Simulation summary

the reaction Al(CH3CH(CH2)CH3)3* → Al(CH3CH(CH2)CH3)2* + CH3CH(CH2)CH3* on Al-terminated Al3Ti(110) by harmonic transition-state theory on rev-vdW-DF2 (remark: this method missed its lab check on barriers) → decadic logarithm of the forward rate coefficient in s⁻¹ at 200 °C 12.3, decadic logarithm of the forward rate coefficient in s⁻¹ at 300 °C 12.4, decadic logarithm of the forward rate coefficient in s⁻¹ at 400 °C 12.4, log10 of the reverse reaction rate per site in s⁻¹ at unit coverages and 300 °C 7.7, common logarithm of the reaction probability per molecule striking the surface from the gas at 300 °C 0.0
LiCo6Ge6 (P6/mmm, no. 191), r2SCAN structure by HSE06 → ρ₀λ product along a (constant mean free path approximation) 51.1 ×10⁻¹⁶ Ω m², ρ₀λ product along c (constant mean free path approximation) 6.49 ×10⁻¹⁶ Ω m², resistivity times electron mean free path (same λ for all states, from the directional mean of the conductivity) 15.5 ×10⁻¹⁶ Ω m²
F_O in amorphous In-Zn oxide (In:Zn = 1:2), at an O site originally bonded to Zn at 1.95 Å, Zn at 2.03 Å, In at 2.12 Å, In at 2.51 Å by r²SCAN (remark: a learned potential made the glass; not checked against measurements; one site in one model; in a larger cell the conduction band may take its electrons) → Ec − ε(−1/+1) -1.15 eV
diamond cubic Si, substitutional Cl atom, net spin 0 μB at charge +1 and 1 μB at charge 0 by HSE06 (remark: the spin is unsure; may be a broken-symmetry spin state; such barriers missed their lab check, and real ones can be far lower) → Marcus barrier for valence-band hole capture by the 0 charge state 0.73 eV
non-crystalline SiO2 with 4.1 surface OH groups per square nanometer, reaction O-H* + AlMe2(OiPr) → O-AlMe2* + iPrOH (AlMe2(OiPr) = isopropoxodimethylaluminium) at a full inhibitor layer of (dimethylamino)trimethylsilane (bound by SiMe3(NMe2) + H* → SiC3H9* + C2H7N; 2.8 per nm²), 1.45 nm² cell, gas at 10 Pa by transition-state theory on r2SCAN+rVV10 (remark: not checked against measurements; one patch of a glass that a learned potential made; the slab has a lower form; with estimated vibrations) → log10(r_net / s⁻¹) per site at 150 °C, competing reactions neglected -5.3, log10(r_net / s⁻¹) per site at 250 °C, competing reactions neglected -5.2, log10(r_net / s⁻¹) per site at 350 °C, competing reactions neglected -5.1
first intermediate in the aqueous cleavage of the Ge-Si bond of Ge(SiH3)(OH)2-SiH3 (a cluster model of SiGe) by water (helped by ethylenediamine), 3 further explicit waters, etchant at 1 mol/L, associative path; at this point: adduct by ωB97M-V/SMD//B3LYP-D4 → Wiberg index of the scissile Ge–Si bond to the leaving group 0.93, q_IAO(central Ge) 0.87 e, intrinsic atomic orbital (IAO) charge of the departing silicon 0.37 e
Y2MgCu2 (P4/mbm, no. 127), r2SCAN structure by r2SCAN + Boltzmann transport with a constant mean free path (remark: this method missed its lab check; the mean Hall coefficient's sign depends on the scattering that is assumed; the bands' parts of the mean Hall coefficient nearly cancel, so unequal scattering could change even its sign) → ordinary low-field Hall coefficient RH for B ∥ a at 295 K (negative for electrons) -0.531 ×10⁻¹⁰ m³/C, ordinary weak-field Hall coefficient at 295 K with the field along the c axis (negative for electron-like carriers) 0.378 ×10⁻¹⁰ m³/C, ordinary RH at 295 K (low-field limit, directional average, negative if electron-like) -0.228 ×10⁻¹⁰ m³/C
Ta3Al2C (P4132), r2SCAN structure by LAK + Boltzmann transport with a constant relaxation time (remark: the same calculation in r2SCAN missed its lab check on Hall coefficients for a constant mean free path) → ordinary RH (295 K, B → 0) -5.80 ×10⁻¹⁰ m³/C
SiF3CH3* on W(110) by rev-vdW-DF2 (remark: this method missed its lab check on binding energies) → Gibbs free energy change on adsorption (harmonic) at 200 °C and 10 Pa 0.82 eV, Gibbs free energy change on adsorption (harmonic) at 300 °C and 10 Pa 1.04 eV, Gibbs free energy change on adsorption (harmonic) at 400 °C and 10 Pa 1.26 eV
Ga-Zn-O in the amorphous phase (Ga:Zn at. ratio 1:1), Ga atom (bonded to 3 O and 1 H; to 4 O without the defect; 1.64 Å from the defect) at an O vacancy holding two H (charge +2; as one H on metal and a hydroxyl; the missing O was bonded to 2 Ga and 1 Zn; nearest metals Ga at 1.7 Å, Ga at 2.1 Å, Zn at 2.2 Å, Zn at 3.3 Å and Zn at 3.5 Å) by r²SCAN (remark: not checked against measurements; a learned potential made the glass; without the cell's charged background, about 0.2 eV higher per unit of positive charge; with the core hole its sign may differ) → initial-state contribution to the Ga 1s binding energy shift from the average over Ga atoms in the defect-free film 0.53 eV, initial-state ΔBE(Ga 1s) vs. the same atom without the defect 0.60 eV
Sn on S's site in free-standing monolayer 2H-WS2 by HSE06 (remark: not checked against measurements) → formation energy when neutral (from α-Sn and α-S) 3.50 eV
bare Mo(110), reaction Hf(OiPr)4 → Hf(OiPr)3* + OiPr* (Hf(OiPr)4 = tetraisopropoxohafnium), 1.54 nm² cell, gas at 10 Pa by transition-state theory on optB88-vdW//r2SCAN+rVV10 (remark: r2SCAN+rVV10 missed its lab check on sticking probabilities) → log k (base 10, k in s⁻¹) for the surface reaction from the adsorbed state at 250 °C 8.8